With r2SCAN+rVV10, we obtain for a single Al adatom at a B step (with a triangular microfacet), with Ta in every second site of its edge, of Al(111) (remark: the added element's arrangement is assumed) an E_step − E_terrace (adatom at the lower step edge) of -1.266 eV.
Calculations on Sn-substituted InAlP2 (P-4m2, 6.25% of Al atoms replaced, dopant density 6.8×10²⁰ cm⁻³) (chemically ordered alloy, periodic neutral impurities, r2SCAN lattice of the undoped host, spin-orbit coupling neglected) with LAK on r2SCAN geometries (remark: not checked against measurements; one dopant per cell can't show mixed charge states) yield a free-carrier-to-dopant ratio n_free/N_dop (carriers in host bands) of 0.00.
With r2SCAN-D4/SMD//B3LYP-D4 with 12 explicit outer waters, we obtain for the loss of H⁺ from [Sc(NO3)(H2O)5]²⁺ to form [Sc(NO3)(OH)(H2O)4]⁺ in aqueous solution (ligand, in any protonation state: nitrate) (remark: the same calculation in ωB97M-V/SMD missed its lab check; the method's mean absolute error on like measurements is 2.6 log units; a species may have a lower form) an acid ionization constant (pK_a) at 25 °C of 3.2.
With HSE06, we obtain for Zn on Ga's site with added H near the interface of Si3N4 on the polar faces of GaN (3.5 Å deep in GaN, interface 1, Ga-face (0001) GaN/Si3N4) (remark: one site in one model; its depth differs with its charge; not checked against measurements) a H passivation (binding) energy vs. interstitial H at 4.9 Å depth in GaN, EF − E_VBM = 0 in GaN, positive if bound of 1.05 eV, an energy gained by moving H from an interstitial site 4.9 Å into GaN to the bound site, EF at the gap centre of GaN of 1.59 eV and a hydrogen binding energy (> 0 if bound) relative to the interstitial 4.9 Å within GaN, EF at the CBM of GaN of 1.59 eV.
Calculations on the band of the wag of CH2 bonded to C and Si (mixed with the rock of CH3 bonded to C; one mode per cell) at the reacting site after the step O-H* + Si(nPr)Cl3 → O-Si(nPr)Cl2* + HCl on HfO2(-111) (monoclinic, hydroxylated, terminal OH 2.3/nm², bridging OH 2.3/nm²) (simulation cell of 1.3 nm²) with PBEsol (remark: not checked against measurements; the product may have lower forms) yield an out-of-plane IR intensity per cell of 1.3 km/mol.
With B3LYP-D4/C-PCM, we obtain for the second transition state for aqueous H2O2 (O-O bond retained) cleaving the Sn-O bond of the SnO2 model cluster SnF3-OSn(OH)3 (3 further explicit waters, etchant at 1 mol/L, a path on which the metal first binds the new group; at this point: 2 H transfers) a distance between the central Sn and the leaving O of 2.023 angstrom and a modulus of the imaginary frequency ωi of 480 cm-1.
Calculations on Vac_O–Sc_Hf in ZrHfO4 [Pc] (ordered alloy, lowest-energy configuration for each charge state) with HSE06 (remark: not checked against measurements) yield a ΔV_rel (q = -1, EF = EV) of -1.4 Å3, a relaxation volume (charge state -1, electron reservoir at the CBM) of -3.2 Å3, a sensitivity of the defect formation energy to biaxial tensile strain in the (001) plane, charge state -1, electron chemical potential at the VBM of 9 meV/% and a formation energy change per unit tensile strain under [100] uniaxial stress, q = -1, EF at the valence band maximum of 30 meV/%.
Calculations on a Zn atom (bonded to 5 O at 2.00 to 2.17 Å) in amorphous In-Zn oxide (In:Zn = 1:1) (defect-free, quenched sample 6) with LAK on r2SCAN geometries (remark: such values missed their lab check; a learned potential made the glass; the sign means little, as η is near 1) yield a ⁶⁷Zn quadrupole coupling constant (C_Q) of -17.0 MHz.
Calculations on the gas-phase reaction HfCl(OMe)3 → Hf(OMe)3 + Cl with a collision-limit estimate on ωB97M-V//PBE0-D3(BJ) (remark: not checked against measurements) yield a log10(k∞,max/s⁻¹) at 200 °C of -39.9, a log10(k∞,max/s⁻¹) at 300 °C of -29.8 and a log10(k∞,max/s⁻¹) at 400 °C of -22.7.
With LAK ΔSCF on r2SCAN geometries, we obtain for an In atom (with a share of the trapped electrons; neighbours O at 2.15, 2.25, 2.26, 2.26 and 2.47 Å; nearest metal Zn at 2.60 Å; 4.14 Å from the defect) at interstitial H (charge -1; as a hydroxyl; nearest metals Zn at 2.5 Å, Zn at 2.5 Å, Zn at 2.7 Å, Ga at 2.8 Å and In at 3.1 Å) in amorphous multicomponent oxide with In, Ga and Zn cations in a mole ratio of 1:1:2 (remark: not checked against measurements; a learned potential made the glass; it may ionize in a larger cell; metals trap two of the electrons, and in HSE06 such forms are almost never as stable as charge +1; includes a lasting rearrangement of the glass; without the cell's charged background, about 0.2 eV higher per unit of positive charge) an indium 3d core-level binding energy minus its mean value in the film without defects of -0.96 eV.
Calculations on SiF(OCH3)3 + CH3OH → Si(OCH3)4 + HF (gas-phase protonolysis) with ωB97X-D3(BJ) yield a r(Si–F) of the reacting bond in the first reactant of 1.60 angstrom, a MBO of the reacting Si–F bond in reactant 1 of 1.10, a Si partial charge in the first reactant (Hirshfeld scheme) of 0.57 e, a length of the hydrogen–oxygen bond that reacts in the second reactant of 0.96 angstrom and a Mayer bond order of the reacting H-O bond in the second reactant of 0.98.
Calculations on magnesium cluster containing 4 atoms, supported on tantalum(110) (putative global minimum, unreacted with the surface) with PBEsol (remark: the same calculation in r2SCAN+rVV10 missed its lab check; a larger cell may hold a lower, longer shape) yield a −E_form per atom of the adsorbed cluster, relative to isolated adatoms (positive = stable) of 0.00 eV, an adatom detachment energy (one atom, final state an isolated adatom) of 0.05 eV, an excess energy per atom relative to the bulk metal of -0.43 eV, a binding energy per atom relative to free atoms (positive = bound) of 2.15 eV and an energy cost of dividing into two surface-bound clusters with 2 and 2 atoms of 0.03 eV.
Calculations on Ru_Si in 4H-SiC (polytype 4H, h-type Si site, defect charge +1, unpaired electrons: 1, carrier scattering omitted, 1E20 defects/cm3, temperature 300 K, relaxation-time approx.) with HSE06 (partly with r2SCAN force constants) + T-matrix and Boltzmann transport (remark: the same calculation in r2SCAN missed its lab check on dopants that give free carriers; the defect's scattering is probably a little low; leaves out scattering by the defect's spin or reorientation; rough, as its electronic state depends on the k-points; the force constants are rough) yield a frequency below which phonons contribute 50% of κL of 2.6 THz and a MFP below which phonons contribute 50% of the lattice thermal conductivity of 1500 nm.
Calculations on a Zn atom (bonded to 4 O; to 5 O without the defect; 2.21 Å from the defect) at an O vacancy (charge 0; the missing O was bonded to 1 Ga and 3 Zn; nearest metals Ga at 1.4 Å, Zn at 1.6 Å, Zn at 2.2 Å, Zn at 2.3 Å and Zn at 3.2 Å) in amorphous Ga-Zn oxide (Ga:Zn = 1:2) with r2SCAN (remark: such values missed their lab check; a learned potential made the glass) yield a ⁶⁷Zn quadrupole coupling constant (C_Q) of -28.6 MHz and an electric-field-gradient (EFG) asymmetry η of 0.49.
Calculations on a Si vacancy near the Si2N2O/Si(001) interface (Si side of interface 2, 2.1 Å in, site bound to 4 Si) with HISS (remark: one site in one model; the same calculation in HSE06 missed its lab check) yield an effective Hubbard correlation energy U of the defect at charge +1 of 0.62 eV and an effective Hubbard correlation energy U of the defect at charge 0 of 0.86 eV.
Calculations on an unsupported (110) slab of rutile TiO2 (space group P42/mnm) containing 6 cation layers (1 Y_Ti and 1 H_i in a bare 2×1 cell of 38 Å², dopants in the innermost layers) with LDA on r2SCAN+rVV10 geometries (remark: not checked against measurements) yield a solution energy (taking up bixbyite Y2O3 and H2O and giving off rutile TiO2) of 0.370 eV per Y and an abs. change in face-to-face E_vac offset (doped vs. undoped) of 0.42 eV.